GaN(10-10), with one F on each top Ga and one H on each top N, band of the antisymmetric Ga-N stretch of NH bonded to three Ga (mixed with the skeletal bend at NH bonded to three Ga; skeletal bend at Ga bonded to F and three N; 11 modes per cell), 1.0 nm² cell by r2SCAN+rVV10 (remark: not checked against measurements; less sure, as it couples to atoms that were held) => infrared intensity (per cell, field normal to the surface) 0.8 km/mol
ZnTe (F-43m), Si on Zn's site, in the growth that favours it most, with chemical potentials relative to the elements of 0 eV for Si and -0.91 eV for Zn by r2SCAN+rVV10 with HSE06 band edges (remark: the defect may not keep this charge in a larger cell; not checked against measurements) => formation energy with Fermi level at valence band top (charge -3) 8.77 eV
amorphous In-Ga-Zn oxide (In:Ga:Zn = 2:1:1), O atom (bonded to 2 In and 2 Zn; 2.86 Å from the defect) at an O vacancy holding one H (charge -1; as H on metal; the missing O was bonded to 1 In, 1 Ga and 2 Zn; nearest metals In at 1.8 Å, Zn at 2.0 Å, Zn at 2.3 Å, Ga at 2.7 Å and Ga at 3.5 Å) by LAK on r2SCAN geometries (remark: such values missed their lab check; a learned potential made the glass; it may ionize in a larger cell; metals trap two of the electrons, and in HSE06 such forms are almost never as stable as charge +1) => quadrupole coupling C_Q of ¹⁷O 2.25 MHz
3C-carborundum, La incorporated on the C sublattice, charge +3, La relaxed off the site, no free-carrier scattering, 1e20 defects/cm³ by r2SCAN + T-matrix and Boltzmann transport (remark: this method missed its lab check on dopants that give free carriers) => mean phonon-defect scattering rate from the mass change alone (2 THz) 1.9 ns⁻¹, mean phonon-defect scattering rate from the mass change alone (3 THz) 17 ns⁻¹, mean phonon-defect scattering rate from the mass change alone (4 THz) 180 ns⁻¹, mean phonon-defect scattering rate from the mass change alone (6 THz) 230 ns⁻¹, mean phonon-defect scattering rate from the mass change alone (8 THz) 75 ns⁻¹, mean phonon-defect scattering rate from the mass change alone (12 THz) 76 ns⁻¹
reaction RuO(tmm)* → RuO* + tmm* on Ru(0001), tmm: trimethylenemethane by rev-vdW-DF2 (remark: this method puts whole depositions too far uphill) => reaction energy (each species adsorbed separately) 0.02 eV
the gas-phase reaction AsH2(OEt) → AsH2 + OEt by ωB97M-V//PBE0-D3(BJ) in PySCF (remark: not checked against measurements) => bond dissociation enthalpy at 298 K 277.5 kJ/mol
beta-trisilicon tetranitride (P6_3/m), C–Hf complex (C_Si–Hf_Si), charge +1, C1 symmetry, local vibrational mode: the highest of 3, mainly a stretch of N-C by PBEsol at r2SCAN's lattice => harmonic wavenumber 1370 cm-1
the reaction MoH2(EtCp)2* + H* → MoH2(EtCp)* + EtCpH* on Mo(110), EtCpH: 1-ethylcyclopentadiene by harmonic transition-state theory on optB88-vdW//rev-vdW-DF2 (remark: the same calculation in rev-vdW-DF2 missed its lab check on barriers; a much lower path may exist; only an estimate, as no saddle converged) => log10 of the forward rate constant in s⁻¹ (200 °C, per site at unit coverages) -11.5, log10 of the forward rate constant in s⁻¹ (300 °C, per site at unit coverages) -7.1, log10 of the forward rate constant in s⁻¹ (400 °C, per site at unit coverages) -4.1, log10 of the backward rate constant in s⁻¹ (300 °C, per site at unit coverages) -4.0
gaseous Mo(NtBu)Br2, name: dibromo(tert-butylimido)molybdenum by PBE0-D3(BJ)//ωB97X-D3(BJ) (remark: not checked against measurements; a ground state's spin is unsure) => adiabatic electron affinity 1.58 eV, anion vertical detachment energy 2.24 eV
gas-phase dissociative ionization e⁻ + GeEtCl → GeEt + Cl⁺ + 2 e⁻ by PBE0-D3(BJ)//ωB97X-D3(BJ) (remark: not checked against measurements) => thermochemical threshold energy at 0 K 17.13 eV
fluorinated wurtzite ZnO(10-10) with 11.9 F/nm², reaction Zn* + 2 F* + NMe3(g) → Zn vacancy + ZnF2(NMe3)(g) at a top Zn atom (originally bonded to 4 F and 1 O), 1.34 nm² cell by ωB97M-V//r2SCAN+rVV10 (remark: not checked against measurements; the surface is metastable, as it has a lower form) => overall reaction energy per atom removed 1.59 eV
zinc blende gallium(III) phosphide, vacancy–vacancy complex (V_Ga–V_P), charge +1, spin 1/2, about Cs symmetry, nucleus: Ga with 4 P at 2.34 to 2.41 Å, 5.77 Å from the atom with the most spin, mean of 2 alike by DD-PBE0 on HSE06 geometries => net spin on the atom (in its Voronoi cell) 0.016 electrons
vanadium mononitride (P-6m2), Ru diffusion via vacancies, on V's site, paired with a vacancy of V by RPBE on r2SCAN geometries (remark: not checked against measurements) => solute-vacancy binding energy (positive if they attract) 0.46 eV
one adsorbed Pt atom on the bare (10-10) surface of AlN, unreacted with the surface by rev-vdW-DF2 (remark: the same calculation in r2SCAN+rVV10 missed its lab check; the program warned about an electronic state) => binding energy against the free atom (positive if bound) 4.21 eV
adsorbate-free hexagonal La2O3(0001), Cl atom (bonded to 3 La of the surface) of the adsorbed product of the step MoO2Cl2 → MoO2Cl* + Cl*, coverage 0.83 per nm² by PBEsol ΔSCF on r2SCAN+rVV10 geometries (remark: its lab check passed, but had no case like this; the product may have lower forms; a little less sure, as it converged slowly) => core-level Cl 2p3/2 binding energy (from the vacuum level of the adsorbate-free surface, calibrated to one measured line) 203.18 eV
AlI4 adsorbed on Al-terminated Al3Ti(110) by RPBE//rev-vdW-DF2 (remark: the same calculation in rev-vdW-DF2 missed its lab check; a pose with a barely broken bond is lower; some starts fell apart, so it may be short-lived) => formation energy (against Al(s), HI(g) and H2(g)) -4.45 eV
isolated Fe⁰–Mo⁰ atom pair, lowest electronic state found, spin-unrestricted by scalar-relativistic r2SCAN => expectation value of S² (0.6 Å apart) 6.01, expectation value of S² (0.7 Å apart) 2.08, expectation value of S² (0.8 Å apart) 2.12, expectation value of S² (0.9 Å apart) 2.18, expectation value of S² (1 Å apart) 2.03, expectation value of S² (1.1 Å apart) 1.29
amorphous CaMgSi2O6 network, reaction Ca-O + H2O → Ca-OH + H-O of one molecule with one Ca-O bond, at one 2.27 Å bond picked as typical, with the attacked Ca bonded to 6 O, and the leaving O to 1 Si and 2 Ca at angles of 117° and 135° to the bond by rev-vdW-DF2 on r2SCAN+rVV10 geometries (remark: the same calculation in r2SCAN+rVV10 missed its lab check on reaction energies; a learned potential made the glass; other bonds change too; the search is unsure in glasses with a metal; the attacked bond doesn't fully break) => reaction energy (from the free gas and the empty glass, negative if favourable) 0.63 eV
CuInP2S6-type monolayer of CuInP2Se6 at the transition state of uniform reversal with its dipole like the polar form's, the polar form is taken with its dipole pointing up, in an applied vertical field D/ε0, positive upward, atoms held fixed by DFT (LDA) (remark: not checked against measurements) => energy relative to its polar form at -2 V/nm 46.15 meV per 10-atom cell, energy relative to its polar form at -1 V/nm 50.54 meV per 10-atom cell, energy relative to its polar form at -0.4 V/nm 53.23 meV per 10-atom cell, energy relative to its polar form at 0 V/nm 55.05 meV per 10-atom cell, energy relative to its polar form at 0.4 V/nm 56.89 meV per 10-atom cell, energy relative to its polar form at 1 V/nm 59.68 meV per 10-atom cell
La3HfBi5 (P6_3/mcm), r2SCAN structure by DFT-r2SCAN (remark: without dispersion, so weakly bound layers or chains may lie too far apart) => ballistic conductance per area (across the (0001) plane) 0.266 ×10¹⁵ S/m², ballistic conductance per area (across the (10-10) plane) 0.103 ×10¹⁵ S/m², ballistic conductance per area (across the (11-20) plane) 0.105 ×10¹⁵ S/m², ballistic conductance per area (across the (10-11) plane) 0.232 ×10¹⁵ S/m²
clean (100) facet of the cubic polymorph of TaN (distorted structure), O atom (bonded to Mo, and to Ta of the surface; one of 2 alike) of intact adsorbed MoO2Cl2, coverage 0.65 per nm² by PBEsol ΔSCF on r2SCAN+rVV10 geometries (remark: its lab check passed, but had no case like this; the thin slab distorts; the surface is metastable, as it has a lower form; the slab is probably too thin, so it may be 0.4 eV off) => core-level O 1s binding energy (from the Fermi level, calibrated to one measured line) 530.28 eV
amorphous Ga-Zn-O with Ga:Zn = 2:1, Ga atom (bonded to 5 O; to 4 O without the defect; 3.04 Å from the defect) at interstitial H (charge -1; as a hydroxyl; nearest metals Ga at 2.5 Å, Ga at 2.5 Å, Zn at 2.9 Å, Ga at 3.0 Å and Ga at 3.2 Å) by DFT-r2SCAN (remark: not checked against measurements; a learned potential made the glass; metals trap two of the electrons, and in HSE06 such forms are almost never as stable as charge +1; includes a lasting rearrangement of the glass; without the cell's charged background, about 0.2 eV higher per unit of positive charge; with the core hole its sign may differ) => initial-state Ga 1s binding-energy shift (relative to its element's mean in the defect-free film) 0.36 eV, initial-state Ga 1s binding-energy shift (relative to the same atom without the defect) 0.09 eV
Si–C bond-breaking reaction of SiF3-CH(SiH3)2 (a cluster modeling SiC or SiCO) with OH⁻ in water, 3 further explicit waters, etchant at 1 mol/L, associative path by LC-ωPBE-D3(BJ)/SMD//B3LYP-D4 (remark: this method missed its lab check; the change with temperature is unreliable) => log10 of the Eyring rate per bond in s⁻¹ (80 °C, 1 mol/L of etchant) -7.6
WO(N(CH3)2) on the (110) surface of tungsten by rev-vdW-DF2 (remark: this method missed its lab check) => formation energy (against W(s), CH4(g), NH3(g), H2O(g) and H2(g)) -0.36 eV